DFT results

Formula; Symmetry; Functional; Result
Ca4SrSe5; C2/m; r²SCAN+rVV10; elastic modulus c46 -8.8 GPa
ZnAu2Sc2; P4/mbm; r2SCAN; "hyperbolic bandwidth 0.00 eV; avg. Im ε_inter for λ from 800 to 2500 nm 33"
Cu9Mg2Ho; P6_3/mmc; r2SCAN; "average Bader charge of Ho 1.62 e; average Bader charge of Mg 1.55 e; average Bader charge of Cu -0.52 e"
Ba3Co3(TeO6)(PO4)2; P321; r²SCAN+U; magnetic moment per atom 0.0 μB/atom